First-principles data

Q: What does r2SCAN-D4//ωB97X-D3(BJ) give for the gas-phase dissociative ionization e⁻ + HfCp2H2 → HfCpH2⁺ + Cp + 2 e⁻ (remark: not checked against measurements)?
A: The thermochemical threshold energy at 0 K is 11.12 eV.

Task: estimate the r²SCAN result for interstitial P in ZrO2 (Pca21) (remark: the guest may have taken a host atom's site; this charge state isn't settled).
Answer: Bader charge of the P atom (defect charge -3) -1.34 e

Q: What does LAK on r2SCAN geometries give for an O atom (bonded to 1 Ga and 2 Zn; to 1 Ga and 3 Zn without the defect; 3.02 Å from the defect) at an O vacancy holding one H (charge +1; as H on metal; the missing O was bonded to 1 Ga and 3 Zn; nearest metals Ga at 1.9 Å, Zn at 2.1 Å, Zn at 2.7 Å, Zn at 3.3 Å and Zn at 3.4 Å) in InGaZnO4 (amorphous, low density, 5.53 g/cm³) (remark: such values missed their lab check; a learned potential made the glass)?
A: The quadrupole coupling C_Q of ¹⁷O is 3.38 MHz.

Q: What does r2SCAN+rVV10 give for Hf(OtBu)4 adsorbed on bare TiN(100) (coverage 0.56 per nm², intact)?
A: The deformation energy of the surface is 0.93 eV, the deformation energy of the adsorbate is 4.03 eV, the interaction energy of the deformed adsorbate and surface is -8.64 eV and the nonlocal dispersion term of the adsorption energy is -1.87 eV.

Q: What does ωB97X-D3(BJ) give for the transition state of the gas-phase ligand metathesis of Rh(CH2CHCH2)(CO)2 with Al(CH3)3 yielding Rh(CH3)(CO)2 and Al(CH2CHCH2)(CH3)2 (S = 0 pathway, step 1 of 2)?
A: The Al-C distance (bond that the reaction forms) is 2.19 Å and the Al-C Mayer bond order (bond that the reaction forms) is 0.56.

Q: What does scalar-relativistic r2SCAN give for an isolated pair of neutral Na and Mo atoms (lowest electronic state found, head-on collision, by centre-of-mass energy) (remark: not checked against measurements)?
A: The distance of closest approach (at 1000 eV) is 0.4889 Å and the distance of closest approach (at 3000 eV) is 0.3199 Å.

Task: estimate the scalar-relativistic PBE0 result for the Ga + W system (two neutral atoms in free space) (pair energy minus the sum of the isolated-atom energies, lowest state found) (remark: not checked against measurements).
Answer: interaction energy (0.8 Å apart) 453.4 eV and interaction energy (0.9 Å apart) 274.1 eV

Q: What does r²SCAN give for an O_i center in Ru-Al compound Ru2Al3 (I4/mmm, No. 139) (another low-energy site, O with 2 Al and 4 Ru neighbors, 1.54 Å from the nearest ideal Al lattice position) (remark: not checked against measurements)?
A: The relative energy (above r2SCAN's most stable site, which has O next to 3 Al and 1 Ru; without zero-point energy) is 0.11 eV.

Task: estimate the rev-vdW-DF2 result for 6-atom Al cluster on the clean buckled-dimer Ge(100)-p(2×2) surface (no reaction with the surface) (remark: the same calculation in r2SCAN+rVV10 missed its lab check; may include a change of the surface itself; an atom lies within the surface; a larger cell may hold a lower, longer shape; the flat form isn't level).
Answer: energy of the heaped or upright form less the flat-lying form 0.34 eV

Q: What does r2SCAN+rVV10 give for a surface N atom (bonded to 2 Si, and to Al of the adsorbate; 1.4 Å below the adsorbate-free surface's top heavy atom) beside the adsorbed product of the step N-AlMe(OiPr)* + NH3 → N-Al(NH2)(OiPr)* + CH4 (earlier: AlMe2(OiPr) monomer binds at N-H and loses Me as CH4) on NH2/NH-terminated β-Si3N4(0001) with 6.0 NH2 nm⁻² and 6.0 NH nm⁻² (at a coverage of 0.67/nm²) (remark: the product may have lower forms)?
A: The bond length N-Si is 1.70 Å and the bond length N-Al (to the adsorbate) is 1.87 Å.

Task: estimate the PBE0-D3(BJ)//ωB97X-D3(BJ) result for the gas-phase insertion SiH4 + GeH2 → GeH3SiH3 (remark: the same calculation in ωB97M-V missed its lab check on activation energies).
Answer: activation enthalpy at 298 K (from separated reactants, singlet path) -37.9 kJ/mol

Task: estimate the transition-state theory on rev-vdW-DF2//r2SCAN+rVV10 result for HfI4 adsorbed on a full inhibitor layer of (dimethylamino)trimethylsilane (bound by SiMe3(NMe2) → SiC5H14N* + ½ H2; 2.0 per nm²), less one molecule per cell, on bare W(110) (1.48 nm² cell, gas at 10 Pa) (remark: not checked against measurements; with estimated vibrations).
Answer: log10 of the equilibrium fractional coverage by the intact molecule, ignoring reactions (250 °C) 0.0

Task: estimate the r2SCAN+rVV10//rev-vdW-DF2 result for the reaction Ru(CH3)Cp(CO)2(g) + (CH3)3CNH2(g) → Ru(s) + 9/2 C2H4(g) + HCN(g) + 2 CO(g) (remark: this method missed its lab check, putting depositions too far uphill).
Answer: electronic reaction energy 6.77 eV, reaction free energy with each gas at 1 bar (200 °C) 2.16 eV, reaction free energy with each gas at 1 bar (300 °C) 1.30 eV and reaction free energy with each gas at 1 bar (400 °C) 0.46 eV

Task: estimate the r²SCAN result for interstitial O at the (111) twin boundary in NiSi with the MnP structure (most stable site, solute coverage of 1 atom per 1.14 nm²).
Answer: shortest O-Si distance from the solute 1.65 Å, shortest O-Ni distance from the solute 1.99 Å, Bader charge of the O solute -1.68 e and Voronoi volume of the O solute 12.0 Å³

Q: What does PBEsol give for Al-doped m-Hf0.5Zr0.5O2 (P21/c), 18.8 cat% Al, with 4.69% compensating O vacancies (0 GPa, Hf13Zr13Al6O61 quasirandom supercell, single configuration) (remark: not checked against measurements)?
A: The energy relative to the polar Pca21 phase is -72.3 meV per formula unit.

Q: What does r2SCAN ΔSCF give for a Ga atom (with a share of the trapped electrons; neighbours O at 1.83, 1.93 and 1.94 Å; nearest metal Ga at 2.58 Å; 1.51 Å from the defect) at an O vacancy (charge 0; the missing O was bonded to 3 Ga; nearest metals Ga at 1.4 Å, Ga at 1.5 Å, Ga at 2.1 Å, Ga at 3.2 Å and Ga at 3.3 Å) in amorphous Ga-Zn oxide (Ga:Zn = 5:1) (remark: not checked against measurements; a learned potential made the glass)?
A: The core-level Ga 2p binding-energy shift (relative to its element's mean in the defect-free film) is -0.49 eV.

Q: What does r2SCAN+rVV10 give for a shorted capacitor of polar (Pca21) Hf0.5Zr0.5O2 (111) between Ir(111) electrodes (4 cation planes thick, ordered alloy, fcc Ir strained to fit the film, abrupt single-domain model, polarization counted from cubic fluorite, at the interface that the polarization points away from) (remark: not checked against measurements)?
A: The areal density of contacts from the film's Zr to the electrode's Ir is 13.3 per nm², the shortest length of contacts from the film's Zr to the electrode's Ir is 3.06 Å and the mean length of contacts from the film's Zr to the electrode's Ir is 3.39 Å.

Task: estimate the one-shot HSE06 on r2SCAN+rVV10 orbitals and geometries result for a free-standing (101) slab of polar orthorhombic (Pca21) Hf0.5Zr0.5O2 with 8 cation layers (polar axis c, Hf and Zr in alternate planes, with 1 × (O replaced by N on the positive face and H⁺ added on the negative face) per 37 Å² cell) (remark: not checked against measurements; sensitive to the arrangement of H; the k-mesh can miss a band edge).
Answer: electron affinity (from the bulk band edge, polarization's positive face) 1.46 eV and electron affinity (from the bulk band edge, polarization's negative face) 1.08 eV

Task: estimate the PBEsol result for polar o-ZrO2 with 6.25% of the cations replaced by Lu and 1.56% of the O sites left vacant as compensation ((111) film, -2% epitaxial strain, one Zr30Lu2O63 SQS supercell) (remark: not checked against measurements).
Answer: mean static permittivity (at fixed strain) 25.1, static permittivity normal to the film (at fixed strain) 25.7, mean optical permittivity 5.43, static permittivity along the long axis a (at fixed strain) 21.2, static permittivity along b (at fixed strain) 26.2 and static permittivity along the polar axis c (at fixed strain) 27.9

Q: What does r2SCAN-D4//PBE0-D3(BJ) give for the gas-phase reaction [Ga(OSiMe3)3]2 → 2 Ga(OSiMe3)3 (remark: not checked against measurements)?
A: The dissociation enthalpy at 298 K is 238.5 kJ/mol.

Task: estimate the PBEsol on r2SCAN geometries result for dissolved Mn in TiSi2 (Fddd) (rich limits set by the pure elements or spontaneous vacancies, ignoring other compounds) (remark: not checked against measurements).
Answer: equilibrium activation energy of diffusion as an interstitial, from its most stable site (Ti-rich) 2.09 eV and equilibrium activation energy of diffusion as an interstitial, from its most stable site (Si-rich) 3.91 eV

Q: What does r2SCAN with half a core hole give for an O atom (neighbours Ga at 1.80 Å (which has 4 O), Zn at 1.87 Å (4 O), In at 2.14 Å (6 O)) in amorphous InGaZnO_x (In/Ga/Zn molar ratio 1/1/2) (undefected host, quenched structure no. 4, broadening width 1 eV, energies corrected to reproduce the experimental peak in ZnO) (remark: not checked against measurements; a learned potential made the glass)?
A: The peak cross-section of the O K-edge absorption (1st of 3 peaks) is 1.09 Mb, the peak cross-section of the O K-edge absorption (2nd of 3 peaks) is 1.02 Mb and the peak cross-section of the O K-edge absorption (3rd of 3 peaks) is 0.43 Mb.

Q: What does r2SCAN+rVV10 give for the reaction SiH3(g) + H* → SiH4(g) (abstraction by a radical) at a surface Si atom at a step's edge on H-covered Si(001)-2×1 with unrebonded SB steps (4.73 nm² cell) (remark: the surface has already gained unpaired spins)?
A: The zero-point correction to the activation barrier (from the adsorbed state) is -0.07 eV and the zero-point correction to the adsorption energy before reaction is 0.06 eV.

Q: What does r²SCAN give for a H_i center in ZrSiO4 (zirconium silicate) (I41/amd, No. 141) (energetically preferred configuration in each charge state) (remark: not checked against measurements)?
A: The relaxation volume (charge +1, Fermi level at the valence band top) is 1.9 Å³, the relaxation volume (charge +1, Fermi level at the conduction band bottom) is 6.3 Å³, the slope of the formation energy with tensile biaxial strain in the (001) plane (charge +1, Fermi level at the valence band top) is -41 meV/%, the slope of the formation energy with tensile strain under uniaxial stress along [100] (charge +1, Fermi level at the valence band top, minimum over orientations) is -51 meV/% and the slope of the formation energy with tensile strain under uniaxial stress along [100] (charge +1, Fermi level at the valence band top, maximum over orientations) is 12 meV/%.

Task: estimate the PBE0-D3(BJ)//ωB97X-D3(BJ) result for the product complex of the gas-phase abstraction Ti(CH3)Cl3 + H → Ti(CH3)Cl2 + HCl (doublet) (remark: not checked against measurements).
Answer: enthalpy at 298 K relative to the separated reactants -57.5 kJ/mol

Task: estimate the r2SCAN-D4//ωB97X-D3(BJ) result for the gas-phase dissociation GeCp(OH) → Ge(OH) + Cp (remark: not checked against measurements).
Answer: bond dissociation energy at 0 K 2.75 eV

Q: What does r2SCAN+rVV10 give for the etch step *Mo + *OH + HF(g) → *Mo-F + H2O(g) (HF turning OH into H2O; once the site has reacted with 1 HF) on Mo(110), with half a layer of O in threefold hollows (2×1) (1.12 nm^2 surface supercell) (remark: not checked against measurements; a better way to the gas may need less; a lower path may exist)?
A: The overall barrier (largest rise from any state to a later one, desorption included) is 1.06 eV.

Task: estimate the r2SCAN on r2SCAN+rVV10 geometries result for the reaction Si-H + H2 → Si-H + H2 of one molecule with one Si-H bond in H12Si108 model of a-Si:H with 10% H (one typical site, bond length 1.5 Å, first shell of attacked Si: H 1.50 Å, Si 2.33 Å, Si 2.35 Å, Si 2.48 Å, first shell of leaving H: 1 Si) (remark: barely checked against measurements; a learned potential made the glass; other bonds change too; some cells of the glass have a lower form; probably about 0.2 eV too low, to judge by coupled cluster on molecules).
Answer: transition-state energy (relative to the free gas and the empty glass) 2.49 eV

Task: estimate the r2SCAN+rVV10 on rescaled rev-vdW-DF2 geometries result for S in place of one Si atom 4.5 Å below the Si-terminated IrSi(011) surface (axes b < a < c) (remark: the same calculation in rev-vdW-DF2 missed its lab check on pure metals; a whole plane shifted sideways, so it may depend on the slab's size).
Answer: substitution energy (S taken from gaseous H2S minus H2, Si returned to solid Si) 1.74 eV

Q: What does r2SCAN+rVV10 give for a polar tetragonal (P4mm) KNbO3(001) slab between the (001) faces of two short-circuited iridium electrodes (17 cation planes thick, ending in KO, fcc Ir strained to fit the film, abrupt single-domain model) (remark: not checked against measurements)?
A: The lower principal strain of the electrode to fit the film (positive if tensile) is 3.2 % and the higher principal strain of the electrode to fit the film (positive if tensile) is 3.2 %.

Task: estimate the LAK on r2SCAN geometries result for a Ga atom (bonded to 6 O; 3.53 Å from the defect) at interstitial H (charge -1; as H on metal; nearest metals Zn at 1.7 Å, Ga at 1.8 Å, In at 2.6 Å, Ga at 3.2 Å and Zn at 3.2 Å) in amorphous In-Ga-Zn oxide (In:Ga:Zn = 3:1:2) (remark: such values missed their lab check; a learned potential made the glass; usually not the lowest form at this charge; the sign means little, as η is near 1).
Answer: quadrupole coupling C_Q of ⁷¹Ga 7.1 MHz

Q: What does r²SCAN give for interstitial H near the interface of Al2O3 on As-terminated In0.5Ga0.5As(001) (1.3 Å into the In0.5Ga0.5As from interface 2, the lower As-terminated (001) face of In0.5Ga0.5As against Al2O3, bonded to 1 As at charge +1, bonded to 1 As at charge -1, Fermi level at the VBM of In0.5Ga0.5As, against H2 molecules) (remark: one site in one model; a charge may be bound only by the small cell; not checked against measurements)?
A: The formation energy (charge 0) is 0.12 eV.